DFT results

With r²SCAN+rVV10, we obtain for a gain peak (mostly the scissor of BH2 bonded to B) in the infrared difference spectrum (after less before, reacting groups only, field normal to the surface, 20 cm-1 line width) of the step Si-H* + B2H6 → Si-B2H5* + H2 on H-terminated Si(100)-(2×1) (one H per dimer atom) (A_cell = 1.2 nm²) (remark: the product may have lower forms) a harmonic frequency of 1168 cm-1.
With DD-PBE0 on r²SCAN geometries, we obtain for scandium interstitial in amorphous Si₂N₂O (q = +1, mean over supercells) (remark: not checked against measurements; a learned potential made the glass; a lower path may be missing; the guest binds to a flaw of the glass in some cells; the glass settles at the lowest site, which raises the barrier; an electronic state is unsure) an Em for migration 10 Å away from the lowest-energy site of 4.04 eV.
Calculations on elemental tin (Sn) (I4₁/amd, No. 141) (β-tin-type (A5) structure, tensile loading along [001] with all remaining stresses relaxed to zero) with RPBE (remark: the same calculation in r2SCAN missed its lab check; in r2SCAN an instability sets in before the peak) yield an ideal tensile strength σ_ideal at the first Cauchy stress maximum of 3.51 GPa.
With harmonic transition-state theory on rev-vdW-DF2, we obtain for the reaction CH3CH(CH3)OH* → CH3C(CH3)OH* + H* on Ir(111) precovered with 3.1 acac per nm² (1.61 nm² cell, acac: acetylacetonate) (remark: this method missed its lab check on clean surfaces' barriers; the layer has a lower arrangement that the search missed; the layer rearranges into a higher form than its reference, and a lower one may exist; the search may have missed a lower arrangement of the layer; a lower path, on which other bonds change too, may exist; the barrier may be too low, as DFT didn't follow the whole path; may be too fast, as any rise to the separated fragments isn't counted) a log10 of the forward rate constant in s⁻¹ at 200 °C of -5.5, a log10 of the forward rate constant in s⁻¹ at 300 °C of -2.3, a log10 of the forward rate constant in s⁻¹ at 400 °C of 0.0 and a log10 of the unblocked reaction probability per gas-surface encounter at 300 °C (no blocking by the layer) of -16.2.
With r2SCAN, we obtain for the recoil ejection of H from the surface of p(2×2)-reconstructed Ge(100) slab (initially adsorbate-free, tilted dimers) with HCl added at an areal density of 4.7 nm⁻² (primary knock-on atom H, 0.50 Å deeper than the outermost atom, 1 H–Ge bond to the slab, directed along the normal toward vacuum, 1.28 nm² cell, 0 K) a pre-recoil H–Ge bond distance between the kicked species and the surface of 1.52 angstrom and a q_Bader of the kicked H (before the kick) of -0.23 e.
With HSE06, we obtain for a zinc–zinc defect pair (Zn_Al–Zn_Al) in 2H-aluminium nitride (charge -1, spin 1/2, about Cs symmetry, nucleus: Zn with 4 N at 1.97 to 2.10 Å, part of the defect, 2.1 Å from the atom with the most spin) (remark: the isotropic part lacks core polarization) a ⁶⁷Zn principal hyperfine coupling constant (smallest in magnitude) of -24.0 MHz, a principal component of A(⁶⁷Zn) with the second-largest absolute value of -45.3 MHz and a zinc-67 hyperfine interaction along the principal axis of strongest coupling of -48.0 MHz.
With rev-vdW-DF2, we obtain for the transition-state structure for F diffusing into CoSi₂(110) (Co/Si termination) (end states: most stable surface site and most stable subsurface site down to 2.15 Å, moving atom: the most weakly adsorbed of 8 F per cell (9.9 nm⁻²), others remain adsorbed) (remark: the layer reconstructs the surface, and other reconstructions may be lower; the saddle leads to a state with another adatom moved) a h_F above the clean-surface top atomic plane of -1.62 angstrom, a minimum F–Si interatomic distance of 1.71 angstrom, a minimum F–Co interatomic distance of 1.95 angstrom, a distance from F to its nearest F neighbor in the adlayer of 3.83 angstrom and a QTAIM charge of F of -0.89 e.
With optB88-vdW//rev-vdW-DF2, we obtain for the reaction Pt(CH3)3Cp(g) + 8 H2O(g) → Pt(s) + 8 CO(g) + 15 H2(g) (remark: this method missed its lab check, putting depositions too far uphill) an E_elec(products) − E_elec(reactants) of 11.75 eV, a reaction free energy at 200 °C with each gas at 1 bar of 0.22 eV, a reaction free energy at 300 °C with each gas at 1 bar of -1.54 eV and a reaction free energy at 400 °C with each gas at 1 bar of -3.33 eV.
Calculations on the SiON wet-etch step in which HF cleaves the Si-O bond of the model cluster Si(OH)₃-OSi(NH₂)₃ in water (explicit solvation by 3 further H2O, 1 mol dm⁻³ etchant, by an associative mechanism) with LC-ωPBE-D3(BJ)/SMD//B3LYP-D4 (remark: this method missed its lab check) yield a ΔG‡(25 °C, largest rise from reactants or any earlier minimum) of 49.9 kJ mol⁻¹ and a log10 of the per-bond transition state theory rate in s⁻¹ at 25 °C in 1 M etchant of 4.0.
With r²SCAN ΔSCF, we obtain for an O atom (neighbours Ga at 1.84 Å (which has 4 O), Zn at 2.04 Å (5 O), Zn at 2.17 Å (4 O), In at 2.22 Å (4 O); 2.71 Å from the defect) at an O vacancy (charge 0; the missing O was bonded to 2 In and 2 Zn; nearest metals In at 1.6 Å, In at 1.8 Å, Zn at 2.3 Å, Zn at 2.5 Å and Zn at 3.2 Å) in amorphous InGaZnO_x (In/Ga/Zn molar ratio 3/1/1) (remark: not checked against measurements; a learned potential made the glass; includes a lasting rearrangement of the glass) an O 1s core-level binding energy shift relative to the O average in the defect-free film of 0.07 eV.
Calculations on iron incorporated on the yttrium sublattice (Fe_Y) in cubic yttrium(III) oxide (Ia3̄, No. 206) (6-fold O-coordinated Y site, mean distance 2.28 Å, total magnetic moment 4 μB for q = -1 and 3 μB for q = -2, metastable configuration for q = -1) with HISS (remark: a real capture probably passes through an excited state; from an extrapolated curve; such barriers missed their lab check, and real ones can be far lower) yield a Marcus barrier for conduction-band electron capture by the -1 charge state of 0.17 eV.
With ωB97M-V/SMD//B3LYP-D4, we obtain for solution-phase oxidation of the Ge-Ge linkage of Ge(GeH₃)₂(OH)-GeH₃ (a molecular cluster representing germanium) by H₂O₂ together with NH₃ in water (3 more explicit waters, c(etchant) = 1 mol/L, etchant preassembled, oxidation in multiple steps) (remark: this method missed its lab check; ωB97M-V's barriers for Ge and SiGe are far above those from measured etch rates) a gas-phase electronic contribution to the activation free energy at 25 °C of 58.3 kJ mol⁻¹, a ΔΔG‡_solv (continuum model, 25 °C) of -12.9 kJ mol⁻¹, a ZPE correction to the activation free energy at 25 °C of 4.6 kJ mol⁻¹, a thermal enthalpy part of the Gibbs energy barrier at 25 °C of -0.1 kJ mol⁻¹ and an entropic component of the activation free energy (−TΔS, 25 °C) of 58.4 kJ mol⁻¹.